DFT results

Calculations on cubic IrRhNbMg (F-43m, #216) with r2SCAN yield a plasma energy ħω_p of 3.98 eV, a square root of the mean-square Fermi velocity of 3.39 ×10⁵ m/s and a product of resistivity and mean free path of 11.1 ×10⁻¹⁶ Ω m².

With r2SCAN, we obtain for tetragonal ZnAu4Sr2Ge3 (P-4m2, #115) a plasma energy ħω_p of 4.83 eV, a square root of the mean-square Fermi velocity of 6.84 ×10⁵ m/s, a product of resistivity and mean free path of 15.2 ×10⁻¹⁶ Ω m², a smallest intraband plasma frequency of 4.12 eV, a Drude plasma energy (maximum over directions) of 5.15 eV and a resistivity × MFP along the best axis of 13.1 ×10⁻¹⁶ Ω m².

Calculations on tetragonal Pt15Mn4Zr (P4/mmm, #123) with r2SCAN yield a plasma energy ħω_p of 4.05 eV, a square root of the mean-square Fermi velocity of 3.68 ×10⁵ m/s, a product of resistivity and mean free path of 12.7 ×10⁻¹⁶ Ω m², a smallest intraband plasma frequency of 3.40 eV, a Drude plasma energy (maximum over directions) of 4.33 eV and a resistivity × MFP along the best axis of 11.3 ×10⁻¹⁶ Ω m².

With r2SCAN, we obtain for orthorhombic Pd3Fe (Pmmn, #59) a plasma energy ħω_p of 4.67 eV, a square root of the mean-square Fermi velocity of 5.54 ×10⁵ m/s, a product of resistivity and mean free path of 15.4 ×10⁻¹⁶ Ω m², a smallest intraband plasma frequency of 4.34 eV, a Drude plasma energy (maximum over directions) of 4.96 eV and a resistivity × MFP along the best axis of 13.7 ×10⁻¹⁶ Ω m².

With r2SCAN, we obtain for orthorhombic Ga2Co3Mn (Cmmm, #65) a plasma energy ħω_p of 2.87 eV, a square root of the mean-square Fermi velocity of 2.87 ×10⁵ m/s, a product of resistivity and mean free path of 19.3 ×10⁻¹⁶ Ω m², a smallest intraband plasma frequency of 1.28 eV, a Drude plasma energy (maximum over directions) of 3.70 eV and a resistivity × MFP along the best axis of 12.6 ×10⁻¹⁶ Ω m².

Calculations on monoclinic Pd2Zr6O (P21/c, #14) with r2SCAN yield a plasma energy ħω_p of 1.34 eV, a square root of the mean-square Fermi velocity of 1.43 ×10⁵ m/s, a product of resistivity and mean free path of 44.0 ×10⁻¹⁶ Ω m², a smallest intraband plasma frequency of 1.15 eV, a Drude plasma energy (maximum over directions) of 1.50 eV and a resistivity × MFP along the best axis of 36.0 ×10⁻¹⁶ Ω m².

With r2SCAN, we obtain for rhombohedral Al2Pd7Sr3 (R-3m, #166) a plasma energy ħω_p of 3.46 eV, a square root of the mean-square Fermi velocity of 5.04 ×10⁵ m/s, a product of resistivity and mean free path of 22.1 ×10⁻¹⁶ Ω m², a smallest intraband plasma frequency of 2.91 eV, a Drude plasma energy (maximum over directions) of 4.37 eV and a resistivity × MFP along the best axis of 14.9 ×10⁻¹⁶ Ω m².

Calculations on orthorhombic PtRhNi (Cmcm, #63) with r2SCAN yield a plasma energy ħω_p of 6.19 eV, a square root of the mean-square Fermi velocity of 4.32 ×10⁵ m/s, a product of resistivity and mean free path of 6.70 ×10⁻¹⁶ Ω m², a smallest intraband plasma frequency of 5.27 eV, a Drude plasma energy (maximum over directions) of 6.75 eV and a resistivity × MFP along the best axis of 5.60 ×10⁻¹⁶ Ω m².

Calculations on cubic Zn4Pd4Sr3 (I-43m, #217) with r2SCAN yield a plasma energy ħω_p of 3.65 eV, a square root of the mean-square Fermi velocity of 4.19 ×10⁵ m/s and a product of resistivity and mean free path of 18.4 ×10⁻¹⁶ Ω m².

Calculations on Heusler InAu2Tm (Fm-3m, #225) with r2SCAN yield a plasma energy ħω_p of 6.85 eV, a square root of the mean-square Fermi velocity of 9.71 ×10⁵ m/s and a product of resistivity and mean free path of 11.0 ×10⁻¹⁶ Ω m².

With r2SCAN, we obtain for tetragonal Zn2Rh4HfGe (P4/mmm, #123) a plasma energy ħω_p of 3.33 eV, a square root of the mean-square Fermi velocity of 5.58 ×10⁵ m/s, a product of resistivity and mean free path of 26.7 ×10⁻¹⁶ Ω m², a smallest intraband plasma frequency of 3.09 eV, a Drude plasma energy (maximum over directions) of 3.76 eV and a resistivity × MFP along the best axis of 18.5 ×10⁻¹⁶ Ω m².

Calculations on monoclinic Al14Ca13 (C2/m, #12) with r2SCAN yield a plasma energy ħω_p of 1.27 eV, a square root of the mean-square Fermi velocity of 1.76 ×10⁵ m/s, a product of resistivity and mean free path of 58.6 ×10⁻¹⁶ Ω m², a smallest intraband plasma frequency of 1.14 eV, a Drude plasma energy (maximum over directions) of 1.42 eV and a resistivity × MFP along the best axis of 48.3 ×10⁻¹⁶ Ω m².

With r2SCAN, we obtain for tetragonal Zn3AuSc4 (P4/mmm, #123) a plasma energy ħω_p of 4.05 eV, a square root of the mean-square Fermi velocity of 4.14 ×10⁵ m/s, a product of resistivity and mean free path of 13.3 ×10⁻¹⁶ Ω m², a smallest intraband plasma frequency of 3.47 eV, a Drude plasma energy (maximum over directions) of 4.31 eV and a resistivity × MFP along the best axis of 11.9 ×10⁻¹⁶ Ω m².

With r2SCAN, we obtain for monoclinic NiCr3As4 (P2/m, #10) a plasma energy ħω_p of 3.48 eV, a square root of the mean-square Fermi velocity of 5.39 ×10⁵ m/s, a product of resistivity and mean free path of 24.0 ×10⁻¹⁶ Ω m², a smallest intraband plasma frequency of 3.06 eV, a Drude plasma energy (maximum over directions) of 3.72 eV and a resistivity × MFP along the best axis of 21.6 ×10⁻¹⁶ Ω m².

Calculations on monoclinic SnIn6Zn (C2/m, #12) with r2SCAN yield a plasma energy ħω_p of 8.32 eV, a square root of the mean-square Fermi velocity of 12.6 ×10⁵ m/s, a product of resistivity and mean free path of 9.36 ×10⁻¹⁶ Ω m², a smallest intraband plasma frequency of 8.15 eV, a Drude plasma energy (maximum over directions) of 8.55 eV and a resistivity × MFP along the best axis of 9.08 ×10⁻¹⁶ Ω m².

Calculations on monoclinic Ag2PdSr8 (C2/m, #12) with r2SCAN yield a plasma energy ħω_p of 2.18 eV, a square root of the mean-square Fermi velocity of 3.30 ×10⁵ m/s, a product of resistivity and mean free path of 37.0 ×10⁻¹⁶ Ω m², a smallest intraband plasma frequency of 1.83 eV, a Drude plasma energy (maximum over directions) of 2.49 eV and a resistivity × MFP along the best axis of 30.0 ×10⁻¹⁶ Ω m².

Calculations on tetragonal Ba8Sb5S (I-4, #82) with r2SCAN+rVV10 yield a plasma energy ħω_p of 1.29 eV, a square root of the mean-square Fermi velocity of 1.89 ×10⁵ m/s, a product of resistivity and mean free path of 62.2 ×10⁻¹⁶ Ω m², a smallest intraband plasma frequency of 1.28 eV, a Drude plasma energy (maximum over directions) of 1.31 eV and a resistivity × MFP along the best axis of 60.5 ×10⁻¹⁶ Ω m².

With r2SCAN, we obtain for monoclinic BiGa2In6 (C2/m, #12) a plasma energy ħω_p of 6.23 eV, a square root of the mean-square Fermi velocity of 9.48 ×10⁵ m/s, a product of resistivity and mean free path of 12.6 ×10⁻¹⁶ Ω m², a smallest intraband plasma frequency of 5.56 eV, a Drude plasma energy (maximum over directions) of 7.04 eV and a resistivity × MFP along the best axis of 10.3 ×10⁻¹⁶ Ω m².

With r2SCAN, we obtain for NiMn2Te4 (Fd-3m) a plasma energy ħω_p of 3.01 eV, a square root of the mean-square Fermi velocity of 3.62 ×10⁵ m/s, a product of resistivity and mean free path of 23.2 ×10⁻¹⁶ Ω m² and a charge-current spin polarization Pj of 56 %.

With r2SCAN, we obtain for trigonal Ga2Mn3MoC2 (P3m1, #156) a plasma energy ħω_p of 2.32 eV, a square root of the mean-square Fermi velocity of 2.30 ×10⁵ m/s, a product of resistivity and mean free path of 25.9 ×10⁻¹⁶ Ω m², a smallest intraband plasma frequency of 1.22 eV, a Drude plasma energy (maximum over directions) of 2.70 eV and a resistivity × MFP along the best axis of 19.9 ×10⁻¹⁶ Ω m².

With r2SCAN, we obtain for monoclinic Pd7La3Si4 (C2/m, #12) a plasma energy ħω_p of 2.69 eV, a square root of the mean-square Fermi velocity of 3.54 ×10⁵ m/s, a product of resistivity and mean free path of 26.0 ×10⁻¹⁶ Ω m², a smallest intraband plasma frequency of 2.31 eV, a Drude plasma energy (maximum over directions) of 3.25 eV and a resistivity × MFP along the best axis of 17.6 ×10⁻¹⁶ Ω m².

Calculations on ScHf3Ti2 (P-62m) with r2SCAN yield a plasma energy ħω_p of 2.55 eV, a square root of the mean-square Fermi velocity of 2.98 ×10⁵ m/s, a product of resistivity and mean free path of 24.2 ×10⁻¹⁶ Ω m², a smallest intraband plasma frequency of 2.19 eV, a Drude plasma energy (maximum over directions) of 2.72 eV and a resistivity × MFP along the best axis of 22.5 ×10⁻¹⁶ Ω m².

Calculations on cubic InCuPtTi (F-43m, #216) with r2SCAN yield a plasma energy ħω_p of 2.38 eV, a square root of the mean-square Fermi velocity of 2.89 ×10⁵ m/s and a product of resistivity and mean free path of 26.5 ×10⁻¹⁶ Ω m².

Calculations on orthorhombic Os2BaSi2 (Fddd, #70) with r2SCAN yield a plasma energy ħω_p of 2.30 eV, a square root of the mean-square Fermi velocity of 4.05 ×10⁵ m/s, a product of resistivity and mean free path of 40.2 ×10⁻¹⁶ Ω m², a smallest intraband plasma frequency of 1.87 eV, a Drude plasma energy (maximum over directions) of 2.89 eV and a resistivity × MFP along the best axis of 25.2 ×10⁻¹⁶ Ω m².

With r2SCAN, we obtain for cubic Fe4EuP12 (Im-3, #204) a plasma energy ħω_p of 1.38 eV, a square root of the mean-square Fermi velocity of 2.22 ×10⁵ m/s, a product of resistivity and mean free path of 65.8 ×10⁻¹⁶ Ω m² and a charge-current spin polarization Pj of 0.0 %.

With r2SCAN, we obtain for tetragonal Sn3GaAg4Sr2 (P-4m2, #115) a plasma energy ħω_p of 5.14 eV, a square root of the mean-square Fermi velocity of 7.67 ×10⁵ m/s, a product of resistivity and mean free path of 14.7 ×10⁻¹⁶ Ω m², a smallest intraband plasma frequency of 4.39 eV, a Drude plasma energy (maximum over directions) of 5.47 eV and a resistivity × MFP along the best axis of 12.8 ×10⁻¹⁶ Ω m².

Calculations on orthorhombic IrNdGe2 (Immm, #71) with r2SCAN yield a plasma energy ħω_p of 3.07 eV, a square root of the mean-square Fermi velocity of 4.53 ×10⁵ m/s, a product of resistivity and mean free path of 25.8 ×10⁻¹⁶ Ω m², a smallest intraband plasma frequency of 2.14 eV, a Drude plasma energy (maximum over directions) of 4.34 eV and a resistivity × MFP along the best axis of 13.5 ×10⁻¹⁶ Ω m².

Calculations on rhombohedral PuTl6O12 (R-3, #148) with r2SCAN yield a plasma energy ħω_p of 1.89 eV, a square root of the mean-square Fermi velocity of 4.85 ×10⁵ m/s, a product of resistivity and mean free path of 68.2 ×10⁻¹⁶ Ω m², a smallest intraband plasma frequency of 1.60 eV, a Drude plasma energy (maximum over directions) of 2.02 eV and a resistivity × MFP along the best axis of 62.1 ×10⁻¹⁶ Ω m².

With r2SCAN, we obtain for orthorhombic PdCaBa2 (Pnna, #52) a plasma energy ħω_p of 1.38 eV, a square root of the mean-square Fermi velocity of 2.90 ×10⁵ m/s, a product of resistivity and mean free path of 81.2 ×10⁻¹⁶ Ω m², a smallest intraband plasma frequency of 1.18 eV, a Drude plasma energy (maximum over directions) of 1.64 eV and a resistivity × MFP along the best axis of 54.5 ×10⁻¹⁶ Ω m².

Calculations on monoclinic Ga4Sr5 (C2/m, #12) with r2SCAN yield a plasma energy ħω_p of 2.02 eV, a square root of the mean-square Fermi velocity of 2.99 ×10⁵ m/s, a product of resistivity and mean free path of 38.9 ×10⁻¹⁶ Ω m², a smallest intraband plasma frequency of 1.56 eV, a Drude plasma energy (maximum over directions) of 2.63 eV and a resistivity × MFP along the best axis of 23.0 ×10⁻¹⁶ Ω m².

With r2SCAN, we obtain for orthorhombic Sn3Mg2Sc (Cmmm, #65) a plasma energy ħω_p of 6.08 eV, a square root of the mean-square Fermi velocity of 8.85 ×10⁵ m/s, a product of resistivity and mean free path of 12.5 ×10⁻¹⁶ Ω m², a smallest intraband plasma frequency of 5.10 eV, a Drude plasma energy (maximum over directions) of 6.61 eV and a resistivity × MFP along the best axis of 11.2 ×10⁻¹⁶ Ω m².

Calculations on monoclinic Ta2MnMg3N6 (C2/m, #12) with r2SCAN yield a plasma energy ħω_p of 0.90 eV, a square root of the mean-square Fermi velocity of 1.84 ×10⁵ m/s, a product of resistivity and mean free path of 139 ×10⁻¹⁶ Ω m², a smallest intraband plasma frequency of 0.45 eV, a Drude plasma energy (maximum over directions) of 1.13 eV and a resistivity × MFP along the best axis of 105 ×10⁻¹⁶ Ω m².